Computed values

InTi3C2 [P63/mmc] by r²SCAN => closest Ti–C contact distance 2.08 Å, closest Ti–In contact distance 3.03 Å
La2TaN3 [C2/c] by r²SCAN => closest Ta–N contact distance 1.98 Å, closest La–N contact distance 2.52 Å
RhCa2As2 [C2/m] by r²SCAN => closest Rh–As contact distance 2.43 Å, closest Ca–As contact distance 2.88 Å
K4NpO10S2Cl [P2/c] by r²SCAN => closest S–O contact distance 1.46 Å, closest Np–O contact distance 1.83 Å, closest K–O contact distance 2.68 Å, closest K–Cl contact distance 3.13 Å
NbHfS4 [P2/m] by r²SCAN+rVV10 => closest Nb–S contact distance 2.48 Å, closest Hf–S contact distance 2.53 Å
YPd4Cu2Ga [R-3m] by r²SCAN => closest Pd–Ga contact distance 2.43 Å, closest Pd–Cu contact distance 2.59 Å, closest Y–Pd contact distance 2.83 Å
GaCoMg14 [Amm2] by r²SCAN => closest Mg–Co contact distance 2.87 Å, closest Mg–Ga contact distance 2.89 Å, minimum Mg–Mg interatomic distance 2.98 Å
ordered LaGe0.25Si0.75 [Pmm2] by r²SCAN => minimum Si–Si interatomic distance 2.51 Å, closest Ge–Si contact distance 2.57 Å, closest La–Ge contact distance 3.16 Å, closest La–Si contact distance 3.16 Å
AuRbSe2 [P4/mbm] by r²SCAN+rVV10 => closest Au–Se contact distance 2.49 Å, closest Rb–Se contact distance 3.53 Å
AgNi2La5 [I4/mcm] by r²SCAN => minimum Ni–Ni interatomic distance 2.72 Å, closest La–Ni contact distance 2.93 Å, closest La–Ag contact distance 3.38 Å
Zn2Y [Imma] by r²SCAN => minimum Zn–Zn interatomic distance 2.55 Å, closest Y–Zn contact distance 3.03 Å
Ca3Pd4Al4 [I-43m] by r²SCAN => closest Pd–Al contact distance 2.43 Å, closest Ca–Pd contact distance 3.17 Å
GaAgSr2 [P4/mmm] by r²SCAN => closest Sr–Ga contact distance 3.35 Å, closest Sr–Ag contact distance 3.39 Å
GaIn2F5 [P4/mmm] by r²SCAN => closest Ga–F contact distance 1.87 Å, closest In–F contact distance 2.94 Å
CoCsBr3 [C2/m] by r²SCAN+U+rVV10 => closest Co–Br contact distance 2.37 Å, closest Cs–Br contact distance 3.68 Å
Zn2VTi3 [Cmmm] by r²SCAN => closest Ti–V contact distance 2.68 Å, closest Ti–Zn contact distance 2.70 Å
Bi2La7SbN2 [I4/mmm] by r²SCAN+rVV10 => closest La–N contact distance 2.41 Å, closest La–Bi contact distance 3.42 Å, closest La–Sb contact distance 3.46 Å
ordered LiMg0.25Cd0.75 [P-4m2] by r²SCAN => closest Li–Cd contact distance 2.86 Å, minimum Li–Li interatomic distance 2.86 Å, closest Mg–Cd contact distance 2.91 Å
BaRhPuO6 [P-31c] by r²SCAN => closest Rh–O contact distance 2.02 Å, closest Pu–O contact distance 2.03 Å, closest Ba–O contact distance 2.66 Å
SrRhGa4Ge2 [P4/mmm] by r²SCAN => minimum Ge–Ge interatomic distance 2.49 Å, closest Rh–Ga contact distance 2.55 Å, closest Sr–Ge contact distance 3.29 Å
Cu14AuAl [Amm2] by r²SCAN => minimum Cu–Cu interatomic distance 2.50 Å, closest Au–Al contact distance 2.57 Å
PdRh2Fe3 [P4/mmm] by r²SCAN => closest Fe–Rh contact distance 2.58 Å, closest Fe–Pd contact distance 2.68 Å
Ag2LaBaSb2 [P-3m1] by r²SCAN+rVV10 => closest Ag–Sb contact distance 2.76 Å, closest La–Ag contact distance 3.31 Å, closest Ba–Sb contact distance 3.59 Å
Co3La6Ge [P21/m] by r²SCAN => closest La–Co contact distance 2.57 Å, closest La–Ge contact distance 3.08 Å